r²SCAN + SOC predicts that electrons in Zn3O(SO4)2 (Cmcm) has a 300 K Seebeck coefficient when doped to 1e+18 carriers per cubic centimeter of -392 uV/K, a 300 K Seebeck coefficient when doped to 1e+19 carriers per cubic centimeter of -202 uV/K and a 300 K Seebeck coefficient when doped to 1e+20 carriers per cubic centimeter of -63 uV/K.
r²SCAN + SOC predicts that holes in triclinic CaSi2O5 (P-1) has a 300 K Seebeck coefficient when doped to 1e+18 carriers per cubic centimeter of 680 uV/K, a 300 K Seebeck coefficient when doped to 1e+19 carriers per cubic centimeter of 482 uV/K, a 300 K Seebeck coefficient when doped to 1e+20 carriers per cubic centimeter of 286 uV/K and a 300 K Seebeck coefficient when doped to 1e+21 carriers per cubic centimeter of 100 uV/K.
r²SCAN + SOC predicts that holes in orthorhombic Cs2HgSe2 (Pbam) has a 300 K Seebeck coefficient when doped to 1e+18 carriers per cubic centimeter of 673 uV/K, a 300 K Seebeck coefficient when doped to 1e+19 carriers per cubic centimeter of 475 uV/K, a 300 K Seebeck coefficient when doped to 1e+20 carriers per cubic centimeter of 280 uV/K and a 300 K Seebeck coefficient when doped to 1e+21 carriers per cubic centimeter of 108 uV/K.
r²SCAN + SOC predicts that electron carriers in kesterite-type Ag2ZnGeS4 has a 300 K Seebeck coefficient when doped to 1e+18 carriers per cubic centimeter of -282 uV/K, a 300 K Seebeck coefficient when doped to 1e+19 carriers per cubic centimeter of -113 uV/K and a 300 K Seebeck coefficient when doped to 1e+20 carriers per cubic centimeter of -31 uV/K.